Simulation summary

dinickel silicide in Pnma, off-stoichiometric, +0.2 at.% Si; PBEsol + dilute-defect thermodynamics (remark: the same calculation in r2SCAN missed its lab check on diffusion in compounds; a lower path may exist); effective diffusion activation energy along [100] at 300 °C, Si vacancy mechanism, sum of formation and migration energies 4.93 eV; apparent a-axis diffusion activation energy at 300 °C, Ni antisite–vacancy complex mechanism, formation plus migration 8.16 eV; effective diffusion activation energy parallel to a at 300 °C, divacancy mechanism, including formation and migration terms 3.70 eV
LaSi2 in I41/amd, 0.2 at.% excess La; r²SCAN + dilute-defect thermodynamics (remark: this method missed its lab check on diffusion in compounds); effective activation energy of Si vacancy diffusion along the c axis at 300 °C (formation + migration) 0.66 eV; Q$_{eff}$ ∥ c (300 °C, La antisite-vacancy pair, formation + migration) 4.17 eV
hafnium monosilicide in Pnma, off-stoichiometric, +0.2 at.% Si; RPBE + dilute-defect thermodynamics (remark: the same calculation in r2SCAN missed its lab check on diffusion in compounds); effective diffusion activation energy along [100] at 300 °C, Si vacancy mechanism, sum of formation and migration energies 6.70 eV; apparent a-axis diffusion activation energy at 300 °C, Hf antisite–vacancy complex mechanism, formation plus migration 13.18 eV; effective activation energy for Si interstitial-mediated diffusion along the a axis at 300 °C (formation + migration) 3.95 eV
tantalum disilicide in P6$_{2}$22, off-stoichiometric, +0.2 at.% Ta; PBEsol + dilute-defect thermodynamics (remark: the same calculation in r2SCAN missed its lab check on diffusion in compounds); effective activation energy of Si vacancy diffusion along the c axis at 300 °C (formation + migration) 1.99 eV; Q$_{eff}$ ∥ c (300 °C, Ta antisite-vacancy pair, formation + migration) 1.65 eV; effective activation energy of Si interstitial diffusion along the c axis at 300 °C (formation + migration) 5.67 eV
ZrSi2 in Cmcm, 0.2 at.% excess Si; PBEsol + dilute-defect thermodynamics (remark: the same calculation in r2SCAN missed its lab check on diffusion in compounds); effective diffusion activation energy along [100] at 300 °C, Si vacancy mechanism, sum of formation and migration energies 3.06 eV; effective activation energy for Si interstitial-mediated diffusion along the a axis at 300 °C (formation + migration) 3.22 eV
TiSi2 in Cmcm, 0.2 at.% excess Ti; PBEsol + dilute-defect thermodynamics (remark: the same calculation in r2SCAN missed its lab check on diffusion in compounds); effective activation energy of Si vacancy diffusion along the c axis at 300 °C (formation + migration) 0.57 eV; effective activation energy of Si interstitial diffusion along the c axis at 300 °C (formation + migration) 6.05 eV
nickel monosilicide in Pnma, off-stoichiometric, +0.2 at.% Ni; PBEsol + dilute-defect thermodynamics (remark: the same calculation in r2SCAN missed its lab check on diffusion in compounds); effective activation energy of Si vacancy diffusion along the c axis at 300 °C (formation + migration) 2.30 eV; effective activation energy of Ni interstitial diffusion along the c axis at 300 °C (formation + migration) 2.43 eV; effective activation energy of Si interstitial diffusion along the c axis at 300 °C (formation + migration) 4.86 eV
Rh2Si in Pnma, 0.2 at.% excess Si; RPBE + dilute-defect thermodynamics (remark: the same calculation in r2SCAN missed its lab check on diffusion in compounds; a lower path may exist); effective activation energy of Si vacancy diffusion along the c axis at 300 °C (formation + migration) 5.95 eV; Q$_{eff}$ ∥ c (300 °C, Rh antisite-vacancy pair, formation + migration) 9.47 eV; effective diffusion activation energy parallel to c at 300 °C, divacancy mechanism, including formation and migration terms 4.61 eV